AM05 predicts that In3P2Sb (space group P3m1) has a lowest q = 0 optical phonon frequency ν_opt (minus sign if imaginary) of 35.80 cm⁻¹.
DFT-PBE gives rhombohedral CdCO₃ (cadmium(II) carbonate) (space group R-3c) (fixed MgCO₃ cell) a lowest q = 0 optical phonon frequency ν_opt (minus sign if imaginary) of -131.8 cm⁻¹, an average high-frequency dielectric constant of 3.424, an orientationally averaged refractive index in the long-wavelength limit of 1.851 and a n_e − n_o of -0.241. Experiment gives unstrained CdCO3 (otavite, calcite type, R-3c) a refractive index of 1.612 (at 589 nm, along c).
DFT-r2SCAN predicts that HfZr (space group P-6m2) (-1.5% biaxial strain in the (0001) plane) has a lowest q = 0 optical phonon frequency ν_opt (minus sign if imaginary) of 90.09 cm⁻¹.
DFT-PBEsol predicts that AlB2-type titanium diboride (space group P6/mmm) has a lowest q = 0 optical phonon frequency ν_opt (minus sign if imaginary) of 525.6 cm⁻¹.
PET-MAD-S 1.6 (machine-learned potential) gives tetragonal Ge₅SiN₈ (space group I-4) a lowest q = 0 optical phonon frequency ν_opt (minus sign if imaginary) of 158.6 cm⁻¹.
DFT-PBE gives monoclinic AgAsO₃ (space group C2/c) (shear strain of +1.8% between the [100] and [010] directions) a lowest q = 0 optical phonon frequency ν_opt (minus sign if imaginary) of 34.59 cm⁻¹.
rigid-ion Morse (force field) predicts that tetragonal ZrO₂ (zirconium(IV) oxide) (space group P4₂/nmc) (under uniaxial strain of +1.5% in the [001] direction) (remark: doubtful: this method may have relaxed the cell to another structure than the given one) has a lowest q = 0 optical phonon frequency ν_opt (minus sign if imaginary) of 420.5 cm⁻¹.
PET-OMAD-S+D3(BJ) (machine-learned potential) predicts that monoclinic ScB₄Al₃N₈ (space group Pm) has a lowest q = 0 optical phonon frequency ν_opt (minus sign if imaginary) of 157.5 cm⁻¹.
PBE+D3(BJ) predicts that hexagonal WMoS₄ (space group P-6m2) (-1.5% equibiaxial strain in (0001)) has a lowest q = 0 optical phonon frequency ν_opt (minus sign if imaginary) of 34.61 cm⁻¹.
PET-OMat-S (machine-learned potential) predicts that hcp Y (space group P63/mmc) (+2.4% biaxial strain in the (0001) plane) has a lowest q = 0 optical phonon frequency ν_opt (minus sign if imaginary) of 85.22 cm⁻¹.
DFT-r2SCAN gives hexagonal ScAl₃C₃ (space group P6₃/mmc) (+0.75% equibiaxial strain in (0001)) a lowest q = 0 optical phonon frequency ν_opt (minus sign if imaginary) of 34.75 cm⁻¹.
DFT-PBEsol gives orthorhombic SnSiO₄ (space group Cmmm) (+1.5% equibiaxial strain in (010)) a lowest q = 0 optical phonon frequency ν_opt (minus sign if imaginary) of 157.9 cm⁻¹ and an average high-frequency dielectric constant of 4.220.
SevenNet-0 (machine-learned potential) predicts that trigonal SnZn₃O₄ (space group P3m1) has a lowest q = 0 optical phonon frequency ν_opt (minus sign if imaginary) of 27.63 cm⁻¹.
DFT-r2SCAN predicts that monoclinic InGaAlP₃ (space group Cm) has a lowest q = 0 optical phonon frequency ν_opt (minus sign if imaginary) of 85.57 cm⁻¹.
DFT-PBEsol predicts that fluorite-type Al2Cu (space group Fm-3m) (-3% biaxial strain in the (001) plane, other dimensions held) has a lowest q = 0 optical phonon frequency ν_opt (minus sign if imaginary) of 295.8 cm⁻¹.
MACE-MPA-0 (machine-learned potential) predicts that orthorhombic LiSrNb₂O₆ (space group Cmmm) has a lowest q = 0 optical phonon frequency ν_opt (minus sign if imaginary) of -243.8 cm⁻¹.
DFT-PBE predicts that a free-standing 2D crystal of SnS (stannous sulfide) has a lowest q = 0 optical phonon frequency ν_opt (minus sign if imaginary) of 50.68 cm⁻¹.
PBE+D3(BJ) predicts that monoclinic HfCl₄ (hafnium(IV) chloride) (space group C2/c) has a lowest q = 0 optical phonon frequency ν_opt (minus sign if imaginary) of 48.23 cm⁻¹, an average high-frequency dielectric constant of 3.249 and an orientationally averaged refractive index in the long-wavelength limit of 1.802.
rVV10 predicts that scacchite (manganous chloride) (space group R-3m) (remark: not the ground state) has a lowest q = 0 optical phonon frequency ν_opt (minus sign if imaginary) of 132.7 cm⁻¹.
PET-OMat-S+D3(BJ) (machine-learned potential) gives Hg5Se4Te (space group I-4m2) a lowest q = 0 optical phonon frequency ν_opt (minus sign if imaginary) of 14.58 cm⁻¹.
DFT-PBE gives NbMo2 (space group Fmmm) a lowest q = 0 optical phonon frequency ν_opt (minus sign if imaginary) of 145.1 cm⁻¹.
DFT-PBEsol predicts that orthorhombic CuBiF₄ (space group Cmmm) has a lowest q = 0 optical phonon frequency ν_opt (minus sign if imaginary) of -82.53 cm⁻¹.
MACE-MPA-0 (machine-learned potential) predicts that Ba2HfRuO6 (space group Fm-3m) has a lowest q = 0 optical phonon frequency ν_opt (minus sign if imaginary) of 112.8 cm⁻¹.
SevenNet-l3i5 (machine-learned potential) predicts that rhombohedral CdZnSn₂O₆ (space group R3) has a lowest q = 0 optical phonon frequency ν_opt (minus sign if imaginary) of 97.14 cm⁻¹.
PET-OMat-S (machine-learned potential) gives hcp metallic silver a lowest q = 0 optical phonon frequency ν_opt (minus sign if imaginary) of 65.90 cm⁻¹.
DFT (LDA) gives CdHg3Se4 (space group P-43m) (-1.5% biaxial strain in the (001) plane) a lowest q = 0 optical phonon frequency ν_opt (minus sign if imaginary) of 15.68 cm⁻¹.
DFT-PBE predicts that tetragonal IrPtAl₂ (space group P4/mmm) has a lowest q = 0 optical phonon frequency ν_opt (minus sign if imaginary) of 54.67 cm⁻¹.
PET-OMat-S (machine-learned potential) gives Rb5CuSe3 (space group P-62m) (+3% biaxial strain in the (11-20) plane) a lowest q = 0 optical phonon frequency ν_opt (minus sign if imaginary) of 30.08 cm⁻¹.
AM05 predicts that Heusler YAu₂In (space group Fm-3m) has a lowest q = 0 optical phonon frequency ν_opt (minus sign if imaginary) of 68.92 cm⁻¹.
DFT-r2SCAN predicts that tetragonal ThGa₂ (space group I4₁/amd) (+1.6% biaxial strain parallel to (001), zero out-of-plane strain) has a lowest q = 0 optical phonon frequency ν_opt (minus sign if imaginary) of 48.93 cm⁻¹.
DFT-PBE predicts that rutile magnesium difluoride (+1.6% equibiaxial strain in (001)) has a lowest q = 0 optical phonon frequency ν_opt (minus sign if imaginary) of 102.3 cm⁻¹ and an average high-frequency dielectric constant of 1.965. Measurements on unstrained MgF2 (rutile, P42/mnm) find an electronic permittivity of 1.9.
SevenNet-0 (machine-learned potential) gives tetragonal TeMoO₆ (space group P4/mbm) a lowest q = 0 optical phonon frequency ν_opt (minus sign if imaginary) of -238.7 cm⁻¹.